Formula	Symmetry	Case	Method	Remark	Result
TiB2	P6/mmm	interstitial Nb	r2SCAN	not checked against measurements; may not be converged with the cell's size; it pushes an atom of Ti off its site	E_sol(Nb) vs. bulk Nb 11.65 eV
orthorhombic C1 Mo2	Pbcn, #60	one N atom captured by the C monovacancy, nitrogen absorbed from gaseous N2 at a site bordered by 6 Mo, counting the cost of creating the vacancy by moving one C to its elemental phase	RPBE on rescaled r2SCAN geometries	not checked against measurements	solution energy without ZPE correction 0.07 eV; energy of dissolution (r2SCAN ZPVE included) 0.09 eV